Calculated properties

PBEsol+D3(BJ) predicts that tetragonal Ba2SSe (P4/mmm) has a calculated bandgap energy of 2.04 eV. HSE06 predicts that HfIrCu (Cmcm) (+1.6% biaxial strain in the (010) plane) has a softest optical mode frequency at q = 0 (negative if unstable) of 79.67 cm⁻¹.